First-principles data

| Compound | Symmetry | Functional | Heat of formation [eV per atom] |
|---|---|---|---|
| monoclinic Ag3Ni2F7 | Cm | r²SCAN+U | -1.7 |